When B3-type AlN with cation-site occupancies of 4.17% Zn and 4.17% Sn (zero external stress, random alloy modelled by one Al$_{44}$Zn$_2$Sn$_2$N$_{48}$ SQS) is calculated with r2SCAN+rVV10, the effective CN of N is 3.9 and the average bond length l$_{av}$ of N is 1.900 angstrom.
When cubic platinum dialuminide (PtAl$_2$) in Fm-3m (fluorite-type structure, uniaxial strain normal to (100), lateral lattice fixed) is calculated with RPBE, the σ$_{true}$ at 1.2% tensile strain is 1.90 GPa, the σ$_{true}$ at 3% tensile strain is 4.50 GPa, the σ$_{true}$ at 6% tensile strain is 8.34 GPa, the σ$_{true}$ at 9% tensile strain is 11.6 GPa, the σ$_{true}$ at 12% tensile strain is 14.4 GPa and the σ$_{true}$ at 15% tensile strain is 16.8 GPa.